Simulation summary

| Formula | System | Method | Remark | A_iso(¹⁷O) [MHz] | ¹⁷O hyperfine tensor eigenvalue closest to zero [MHz] | Intermediate-magnitude ¹⁷O A-tensor principal component [MHz] | ¹⁷O hyperfine tensor eigenvalue of greatest magnitude [MHz] |
|---|---|---|---|---|---|---|---|
| amorphous InGaZnO4 of low density (4.75 g/cm³) | O atom (neighbours Zn at 1.91 Å (which has 4 O), Ga at 1.92 Å (4 O), In at 2.11 Å (3 O); 2.08 Å from the defect) at an O vacancy with one H 4.1 Å away (charge 0; as H on metal; the missing O was bonded to 1 In and 2 Ga; the metals nearest to the vacant site are In at 1.7 Å, Ga at 2.3 Å, Zn at 2.3 Å, Zn at 3.8 Å and Ga at 3.8 Å) | r2SCAN | not checked against measurements; a learned potential made the glass; this form is never the stable one in HSE06 | -80.0 | -65.0 | -66.0 | -108 |